Calculated properties

When Co1 Pt1 Ti2 (space group P4/mmm, #123) is calculated with r2SCAN, the n(Ti 3d) per atom summed over filled states is 2.9, the centre of gravity of the occupied Ti 3d states with respect to the Fermi energy is -2.31 eV, the n(Co 3d) per atom summed over filled states is 7.8, the centre of gravity of the occupied Co 3d states with respect to the Fermi energy is -2.70 eV, the n(Pt 5d) per atom summed over filled states is 8.9 and the centre of gravity of the occupied Pt 5d states with respect to the Fermi energy is -4.26 eV.

We ran r2SCAN on SrSnO3 (space group P21/m) and found that its n(Sn 5s) per atom summed over filled states is 0.8, its occupied Sn 5s band center relative to the valence band maximum is -6.10 eV, its n(Sn 5p) per atom summed over filled states is 0.9, its occupied Sn 5p band center relative to the valence band maximum is -2.84 eV, its n(O 2p) per atom summed over filled states is 5.1 and its occupied O 2p band center relative to the valence band maximum is -1.39 eV.

When Al2 Fe3 W1 (space group P4/mmm, #123) is calculated with r2SCAN, the n(W 5d) per atom summed over filled states is 5.0, the centre of gravity of the occupied W 5d states with respect to the Fermi energy is -2.70 eV, the n(Fe 3d) per atom summed over filled states is 6.9, the centre of gravity of the occupied Fe 3d states with respect to the Fermi energy is -2.27 eV, the n(Al 3p) per atom summed over filled states is 2.5 and the centre of gravity of the occupied Al 3p states with respect to the Fermi energy is -3.91 eV.

We ran r2SCAN+U on V2OF4 (space group C2/c) and found that its n(V 3d) per atom summed over filled states is 3.1, its occupied V 3d band center relative to the valence band maximum is -2.28 eV, its n(O 2p) per atom summed over filled states is 4.7, its occupied O 2p band center relative to the valence band maximum is -4.22 eV, its n(F 2p) per atom summed over filled states is 5.6 and its occupied F 2p band center relative to the valence band maximum is -5.84 eV.

When La2 Ni3 Si5 (space group Ibam, #72) is calculated with r2SCAN, the n(La 5d) per atom summed over filled states is 2.5, the centre of gravity of the occupied La 5d states with respect to the Fermi energy is -3.17 eV, the n(La 4f) per atom summed over filled states is 0.2, the centre of gravity of the occupied La 4f states with respect to the Fermi energy is -2.16 eV, the n(Ni 3d) per atom summed over filled states is 8.9 and the centre of gravity of the occupied Ni 3d states with respect to the Fermi energy is -2.43 eV.

We ran r2SCAN+rVV10 on Br8 Cs1 H2 V1 (space group P-1, #2) and found that its n(Br 4p) per atom summed over filled states is 5.3 and its occupied Br 4p band center relative to the valence band maximum is -1.76 eV.

When Sn3SbTe2 (space group Immm) is calculated with r2SCAN+rVV10, the n(Sn 5s) per atom summed over filled states is 1.8, the centre of gravity of the occupied Sn 5s states with respect to the Fermi energy is -6.46 eV, the n(Sn 5p) per atom summed over filled states is 2.1, the n(Sb 5s) per atom summed over filled states is 1.6, the centre of gravity of the occupied Sb 5s states with respect to the Fermi energy is -9.24 eV and the n(Sb 5p) per atom summed over filled states is 3.4.

We ran r2SCAN on Fr2SiF6 (space group Fm-3m) and found that its n(Si 3p) per atom summed over filled states is 0.6, its occupied Si 3p band center relative to the valence band maximum is -3.75 eV, its n(F 2p) per atom summed over filled states is 5.7 and its occupied F 2p band center relative to the valence band maximum is -1.58 eV.

We ran r2SCAN on Mo1 O6 Sr2 Zn1 (space group C2/m, #12) and found that its n(Zn 3d) per atom summed over filled states is 9.9, its occupied Zn 3d band center relative to the valence band maximum is -4.16 eV, its n(Mo 4d) per atom summed over filled states is 3.4, its occupied Mo 4d band center relative to the valence band maximum is -4.41 eV, its n(O 2p) per atom summed over filled states is 5.1 and its occupied O 2p band center relative to the valence band maximum is -2.27 eV.

We ran r2SCAN+U on Au1 Np1 O8 P2 (space group P-1, #2) and found that its n(Au 5d) per atom summed over filled states is 9.5, its occupied Au 5d band center relative to the valence band maximum is -0.98 eV, its n(Np 6d) per atom summed over filled states is 1.5, its occupied Np 6d band center relative to the valence band maximum is -5.32 eV, its n(Np 5f) per atom summed over filled states is 3.5 and its occupied Np 5f band center relative to the valence band maximum is -2.46 eV.

We ran r2SCAN+rVV10 on AgBr2Cl6 (space group C2/c) and found that its n(Ag 4d) per atom summed over filled states is 9.5, its occupied Ag 4d band center relative to the valence band maximum is -3.39 eV, its n(Br 4p) per atom summed over filled states is 4.8, its occupied Br 4p band center relative to the valence band maximum is -2.35 eV, its n(Cl 3p) per atom summed over filled states is 5.2 and its occupied Cl 3p band center relative to the valence band maximum is -2.66 eV.

We ran r2SCAN on F6 Mg1 Sn2 (space group P21/c, #14) and found that its n(Sn 5s) per atom summed over filled states is 1.7, its occupied Sn 5s band center relative to the valence band maximum is -2.74 eV, its n(Sn 5p) per atom summed over filled states is 0.8, its occupied Sn 5p band center relative to the valence band maximum is -2.81 eV, its n(F 2p) per atom summed over filled states is 5.7 and its occupied F 2p band center relative to the valence band maximum is -3.63 eV.

When Bi2 Ga2 Y5 (space group Cmce, #64) is calculated with r2SCAN+rVV10, the n(Y 4d) per atom summed over filled states is 2.0, the centre of gravity of the occupied Y 4d states with respect to the Fermi energy is -2.08 eV, the n(Ga 4s) per atom summed over filled states is 1.1, the centre of gravity of the occupied Ga 4s states with respect to the Fermi energy is -6.33 eV, the n(Ga 4p) per atom summed over filled states is 2.6 and the centre of gravity of the occupied Ga 4p states with respect to the Fermi energy is -1.69 eV.

We ran r2SCAN+rVV10 on Cs1 Gd1 S2 (space group R-3m, #166) and found that its n(Cs 5p) per atom summed over filled states is 6.0, its occupied Cs 5p band center relative to the valence band maximum is -7.92 eV, its n(Gd 5d) per atom summed over filled states is 1.8, its n(Gd 4f) per atom summed over filled states is 7.1, its occupied Gd 4f band center relative to the valence band maximum is -3.74 eV and its n(S 3p) per atom summed over filled states is 4.9.

When As2 Ca1 F12 (space group I-42d, #122) is calculated with r2SCAN, the n(As 4s) per atom summed over filled states is 0.6, the occupied As 4s band center relative to the valence band maximum is -8.29 eV, the n(As 4p) per atom summed over filled states is 0.9, the occupied As 4p band center relative to the valence band maximum is -4.51 eV, the n(F 2p) per atom summed over filled states is 5.6 and the occupied F 2p band center relative to the valence band maximum is -1.68 eV.

When K2 O7 Rb2 V2 (space group C2/m, #12) is calculated with r2SCAN, the n(Rb 4p) per atom summed over filled states is 6.0, the occupied Rb 4p band center relative to the valence band maximum is -8.74 eV, the n(K 3p) per atom summed over filled states is 6.0, the occupied K 3p band center relative to the valence band maximum is -11.45 eV, the n(V 3d) per atom summed over filled states is 3.0 and the occupied V 3d band center relative to the valence band maximum is -2.58 eV.

When Ge1 Li1 Mn1 Ni1 (space group F-43m, #216) is calculated with r2SCAN, the n(Ge 4p) per atom summed over filled states is 3.6 and the centre of gravity of the occupied Ge 4p states with respect to the Fermi energy is -3.70 eV.

We ran r2SCAN+U on Cr3 Mn3 O16 V2 (space group P1, #1) and found that its n(Mn 3d) per atom summed over filled states is 4.8, its occupied Mn 3d band center relative to the valence band maximum is -4.54 eV, its n(Cr 3d) per atom summed over filled states is 4.0, its occupied Cr 3d band center relative to the valence band maximum is -2.70 eV, its n(V 3d) per atom summed over filled states is 2.8 and its occupied V 3d band center relative to the valence band maximum is -4.46 eV.

We ran r2SCAN on Au6 In1 Zn1 (space group P4/mmm, #123) and found that its n(Au 5d) per atom summed over filled states is 9.7, its centre of gravity of the occupied Au 5d states with respect to the Fermi energy is -4.76 eV, its n(Zn 3d) per atom summed over filled states is 10, its centre of gravity of the occupied Zn 3d states with respect to the Fermi energy is -7.83 eV, its n(In 5s) per atom summed over filled states is 1.4 and its centre of gravity of the occupied In 5s states with respect to the Fermi energy is -6.18 eV.

When Ba3 Sc1 Te8 Y3 (space group R-3m, #166) is calculated with r2SCAN+rVV10, the n(Ba 5p) per atom summed over filled states is 6.0, the centre of gravity of the occupied Ba 5p states with respect to the Fermi energy is -14.70 eV, the n(Y 4d) per atom summed over filled states is 2.0, the n(Sc 3d) per atom summed over filled states is 1.7, the centre of gravity of the occupied Sc 3d states with respect to the Fermi energy is -3.11 eV and the n(Te 5s) per atom summed over filled states is 1.8.

We ran r2SCAN on Pr1 Ru1 Si2 (space group P21/m, #11) and found that its n(Pr 5d) per atom summed over filled states is 2.3, its centre of gravity of the occupied Pr 5d states with respect to the Fermi energy is -2.53 eV, its n(Ru 4d) per atom summed over filled states is 7.5, its centre of gravity of the occupied Ru 4d states with respect to the Fermi energy is -2.73 eV, its n(Si 3p) per atom summed over filled states is 2.7 and its centre of gravity of the occupied Si 3p states with respect to the Fermi energy is -3.43 eV.

When MnGe2Cl6 (space group C2/m) is calculated with r2SCAN+U+rVV10, the n(Mn 3d) per atom summed over filled states is 5.2, the occupied Mn 3d band center relative to the valence band maximum is -2.99 eV, the n(Ge 4s) per atom summed over filled states is 1.9, the occupied Ge 4s band center relative to the valence band maximum is -5.58 eV, the n(Ge 4p) per atom summed over filled states is 1.5 and the n(Cl 3p) per atom summed over filled states is 5.4.

When K2CoV2O7 (space group P-421m) is calculated with r2SCAN+U, the n(K 3p) per atom summed over filled states is 6.0, the occupied K 3p band center relative to the valence band maximum is -11.94 eV, the n(Co 3d) per atom summed over filled states is 7.1, the occupied Co 3d band center relative to the valence band maximum is -2.59 eV, the n(V 3d) per atom summed over filled states is 2.9 and the occupied V 3d band center relative to the valence band maximum is -3.87 eV.

When Ag4 Mg1 Sr1 Zn2 (space group R-3m, #166) is calculated with r2SCAN, the n(Ag 4d) per atom summed over filled states is 9.9, the centre of gravity of the occupied Ag 4d states with respect to the Fermi energy is -5.22 eV, the n(Zn 3d) per atom summed over filled states is 10 and the centre of gravity of the occupied Zn 3d states with respect to the Fermi energy is -7.53 eV.